Computed values

| crystal | symmetry | case | theory | total magnetic moment per atom [μB per atom] |
|---|---|---|---|---|
| CoAlF6 | R-3 | (10-10) surface, 7.2 Å film | DFT-PBEsol | 0.50 |
| orthorhombic MoInO4 | Cmmm | (010) face, 10.2-Å-thick slab | r2SCAN+rVV10 | 0.17 |